First-principles data

Ti + W system (two neutral atoms in free space), lowest electronic state found, relative to the separated-atom limit | scalar-relativistic MP2 (remark: not checked against measurements) | potential energy of interaction with the atoms 0.4 Å apart: 4152.0 eV | potential energy of interaction with the atoms 0.45 Å apart: 2891.7 eV | potential energy of interaction with the atoms 0.5 Å apart: 2066.0 eV | potential energy of interaction with the atoms 0.6 Å apart: 1123.9 eV | potential energy of interaction with the atoms 0.7 Å apart: 634.5 eV | potential energy of interaction with the atoms 0.8 Å apart: 359.8 eV
C + Au system (two neutral atoms in free space), lowest electronic state found, relative to the separated-atom limit | scalar-relativistic Hartree-Fock (remark: not checked against measurements) | potential energy of interaction with the atoms 1.1 Å apart: 28.68 eV | potential energy of interaction with the atoms 1.2 Å apart: 17.09 eV | potential energy of interaction with the atoms 1.3 Å apart: 9.987 eV | potential energy of interaction with the atoms 1.4 Å apart: 5.618 eV | potential energy of interaction with the atoms 1.5 Å apart: 2.952 eV | potential energy of interaction with the atoms 1.6 Å apart: 1.321 eV
Si + Cr system (two neutral atoms in free space), lowest electronic state found, relative to the separated-atom limit | scalar-relativistic Hartree-Fock (remark: not checked against measurements) | potential energy of interaction with the atoms 0.15 Å apart: 11468.0 eV | potential energy of interaction with the atoms 0.2 Å apart: 6559.8 eV | potential energy of interaction with the atoms 0.25 Å apart: 4178.6 eV | potential energy of interaction with the atoms 0.3 Å apart: 2812.9 eV | potential energy of interaction with the atoms 0.35 Å apart: 1906.0 eV | potential energy of interaction with the atoms 0.4 Å apart: 1332.2 eV
O + F system (two neutral atoms in free space), lowest electronic state found, relative to the separated-atom limit | scalar-relativistic Hartree-Fock (remark: not checked against measurements) | potential energy of interaction with the atoms 0.3 Å apart: 771.8 eV | potential energy of interaction with the atoms 0.35 Å apart: 535.3 eV | potential energy of interaction with the atoms 0.4 Å apart: 374.6 eV | potential energy of interaction with the atoms 0.45 Å apart: 265.3 eV | potential energy of interaction with the atoms 0.5 Å apart: 189.0 eV | potential energy of interaction with the atoms 0.6 Å apart: 96.09 eV
Li + Cl system (two neutral atoms in free space), lowest electronic state found, relative to the separated-atom limit | scalar-relativistic MP2 (remark: not checked against measurements) | potential energy of interaction with the atoms 1.5 Å apart: -2.206 eV
an isolated pair of neutral Zr and Sn atoms, lowest electronic state found, relative to the separate atoms | scalar-relativistic MP2 (remark: not checked against measurements) | potential energy of interaction with the atoms 1.6 Å apart: 20.84 eV | potential energy of interaction with the atoms 2 Å apart: 2.327 eV | potential energy of interaction with the atoms 2.2 Å apart: -0.438 eV | potential energy of interaction with the atoms 2.4 Å apart: -1.322 eV
Zn + Pb system (two neutral atoms in free space), lowest electronic state found, relative to the separated-atom limit | scalar-relativistic PBE0 (remark: not checked against measurements) | potential energy of interaction with the atoms 0.8 Å apart: 529.9 eV | potential energy of interaction with the atoms 0.9 Å apart: 329.8 eV | potential energy of interaction with the atoms 1 Å apart: 208.7 eV
Ar + Zr system (two neutral atoms in free space), lowest electronic state found, relative to the separated-atom limit | scalar-relativistic ωB97M-V (remark: not checked against measurements) | potential energy of interaction with the atoms 0.6 Å apart: 771.4 eV | potential energy of interaction with the atoms 0.7 Å apart: 483.1 eV | potential energy of interaction with the atoms 0.8 Å apart: 311.8 eV | potential energy of interaction with the atoms 0.9 Å apart: 202.8 eV | potential energy of interaction with the atoms 1 Å apart: 133.3 eV | potential energy of interaction with the atoms 1.1 Å apart: 89.98 eV
Y + Cs system (two neutral atoms in free space), lowest electronic state found, relative to the separated-atom limit | scalar-relativistic CCSD(T) (remark: not checked against measurements) | potential energy of interaction with the atoms 3 Å apart: 0.238 eV | potential energy of interaction with the atoms 3.25 Å apart: 0.018 eV
an isolated pair of neutral Rb and Re atoms, lowest electronic state found, relative to the separate atoms | scalar-relativistic CCSD(T) (remark: not checked against measurements; lacks spin-orbit coupling, which matters here) | potential energy of interaction with the atoms 1.8 Å apart: 8.611 eV | potential energy of interaction with the atoms 2.2 Å apart: 2.467 eV | potential energy of interaction with the atoms 2.4 Å apart: 1.373 eV
Y + Hf system (two neutral atoms in free space), lowest electronic state found, relative to the separated-atom limit | scalar-relativistic PBE0 (remark: not checked against measurements; lacks spin-orbit coupling, which matters here) | potential energy of interaction with the atoms 1.1 Å apart: 139.9 eV | potential energy of interaction with the atoms 1.2 Å apart: 90.03 eV | potential energy of interaction with the atoms 1.3 Å apart: 58.36 eV | potential energy of interaction with the atoms 1.4 Å apart: 37.80 eV | potential energy of interaction with the atoms 1.5 Å apart: 24.14 eV | potential energy of interaction with the atoms 1.6 Å apart: 15.13 eV
Fe + Au system (two neutral atoms in free space), lowest electronic state found, relative to the separated-atom limit | scalar-relativistic r2SCAN (remark: not checked against measurements) | potential energy of interaction with the atoms 1.4 Å apart: 25.21 eV | potential energy of interaction with the atoms 1.5 Å apart: 15.43 eV | potential energy of interaction with the atoms 1.6 Å apart: 8.678 eV | potential energy of interaction with the atoms 1.8 Å apart: 1.491 eV | potential energy of interaction with the atoms 2 Å apart: -1.397 eV | potential energy of interaction with the atoms 2.2 Å apart: -2.381 eV